Simulation summary

Task: estimate the GFN1-xTB (tight binding) result for Mo₂TiSe₆ (space group P3m1, no. 156) (remark: doubtful: it relaxed to a cell whose proportions differ from the given one's by over 8%).
Answer: DOS within ~0.2 eV of E_F 0.496 states/eV per atom

Task: estimate the optB88-vdW result for MoTaNb₂ (space group Fm-3m, no. 225).
Answer: DOS within ~0.2 eV of E_F 1.102 states/eV per atom and mean magnitude of the group velocity on the Fermi surface 5.786 10⁵ m/s

Task: estimate the optB86b-vdW result for CoCN2 (space group P63/mmc) (-1% biaxial strain in the (0001) plane).
Answer: DOS within ~0.2 eV of E_F 0.362 states/eV per atom, strain energy 1.551 meV per atom and direction-averaged in-plane stress σ_ip (positive for tension) -2.485 GPa

Q: What does LDA give for Al₃Ni₅ (space group Cmmm, no. 65) ((100)-plane biaxial strain: +2%, cell clamped out of plane)?
A: The DOS within ~0.2 eV of E_F is 0.505 states/eV per atom, the strain energy is 10.94 meV per atom and the direction-averaged in-plane stress σ_ip (positive for tension) is 7.612 GPa.

Task: estimate the M06-SX result for Zn₂Pd (space group P-3m1, no. 164).
Answer: DOS within ~0.2 eV of E_F 0.241 states/eV per atom and mean magnitude of the group velocity on the Fermi surface 11.94 10⁵ m/s

Q: What does LDA give for SnIrTe₄ (space group C2/m, no. 12)?
A: The DOS within ~0.2 eV of E_F is 0.416 states/eV per atom.

Q: What does HSE06 give for AuHfSc₂ (space group P4/mmm, no. 123)?
A: The DOS within ~0.2 eV of E_F is 0.830 states/eV per atom, the mean magnitude of the group velocity on the Fermi surface is 3.156 10⁵ m/s, the isotropic shear modulus μ (Hill approximation) is 51.59 GPa, the VRH Young's modulus is 130.5 GPa, the C11 is 171.1 GPa and the C12 is 34.75 GPa.

Q: What does MS2 give for AlOsMn (space group P4/nmm, no. 129) (under uniaxial strain of +2% in the [100] direction, other dimensions fixed)?
A: The DOS within ~0.2 eV of E_F is 0.752 states/eV per atom.